First-principles data

Formula	Case	Theory	Remark	Result
an O vacancy in a stack of monoclinic HfO2(010) between TiN(001) electrodes	2.2 Å from the electrode's outer plane at interface 2, at a site bonded to 4 Hf + 1 Ti, 9.4×10¹³ per cm²	HSE06	one site in one model	number of electrons transferred from the defect to the electrode (Bader) 0.20
substitutional N_O in a TiN(111)/o-Hf0.5Zr0.5O2/TiN(111) stack	d = 1.1 Å from the electrode's outermost plane, interface 1, 3 Ti + 1 Zr coordination, 6.3×10¹³ cm^-2	HSE06	one site in one model; run without spin	number of electrons transferred from the defect to the electrode (Bader) -0.09; Q_Bader(N) -1.71 e
H_i in the Mo(110)-electrode/amorphous Al2O3/Mo(110)-electrode stack with 6.2 nm⁻² of excess O	interface 1, 5.0 Å from the electrode's outermost plane, within the amorphous Al2O3, 8.9×10¹³ per cm²	HSE06	one site in one model	number of electrons transferred from the defect to the electrode (Bader) 0.32; nearest-neighbour distance of the H atom (H–O) 0.970 Å; Q_Bader(H) 0.62 e
H on O's site in a stack of monoclinic HfO2(001) between Ti3AlC(001) electrodes	1.6 Å from the electrode's outer plane at interface 1, at a site bonded to 2 Hf + 1 Ti, 7.5×10¹³ per cm²	PBEsol	one site in one model	number of electrons transferred from the defect to the electrode (Bader) -0.09; Q_Bader(H) -0.73 e
C_O defect in a W(110)/m-HfO2(010)/W(110) MIM structure with 5.6 additional O atoms per nm²	d = 1.5 Å from the electrode's outermost plane, interface 1, 2 Hf + 2 W coordination, 9.4×10¹³ cm^-2	PBEsol	one site in one model	number of electrons transferred from the defect to the electrode (Bader) -0.38; Q_Bader(C) -1.53 e
W on Zr's site in a stack of orthorhombic Hf0.5Zr0.5O2 between W(001) electrodes with 6.0 more O per nm²	interface 1, 2.6 Å from the electrode's outermost plane, site with 7 O neighbours, 7.5×10¹³ per cm²	LAK	one site in one model	number of electrons transferred from the defect to the electrode (Bader) 0.19; Q_Bader(W) 2.47 e
interstitial O in a stack of monoclinic HfO2(001) between TaN(001) electrodes	2.0 Å from the electrode's outer plane at interface 2, 7.5×10¹³ per cm²	PBEsol	one site in one model	number of electrons transferred from the defect to the electrode (Bader) -0.57; Q_Bader(O) -1.28 e
substitutional Y at the Hf site in amorphous HfO2 between two Ru(0001) electrodes	d = 2.7 Å from the electrode's outermost plane, interface 1, 5 O + 3 Ru coordination, 10.5×10¹³ cm^-2	LAK	one site in one model	number of electrons transferred from the defect to the electrode (Bader) -0.34; Q_Bader(Y) 2.19 e
an O vacancy in a stack of amorphous ZrO2 between TiN(001) electrodes	2.0 Å from the electrode's outer plane at interface 1, at a site bonded to 1 Ti + 3 Zr, 8.6×10¹³ per cm²	PBEsol	one site in one model	number of electrons transferred from the defect to the electrode (Bader) 0.75
interstitial O in a stack of a-Al2O3 between W(110) electrodes, O-enriched by 6.2 per nm²	d = 1.4 Å from the electrode's outermost plane, interface 1, 8.8×10¹³ cm^-2	r2SCAN	one site in one model	number of electrons transferred from the defect to the electrode (Bader) -1.04; nearest-neighbour distance of the O atom (O–W) 2.06 Å; Q_Bader(O) -1.25 e
Cl on O's site in a stack of monoclinic HfO2(010) between Pt(111) electrodes	2.1 Å from the electrode's outer plane at interface 1, at a site bonded to 2 Hf + 1 Pt, 9.4×10¹³ per cm²	r2SCAN	one site in one model	number of electrons transferred from the defect to the electrode (Bader) 0.37; nearest-neighbour distance of the Cl atom (Cl–Pt) 2.4 Å; Q_Bader(Cl) -0.62 e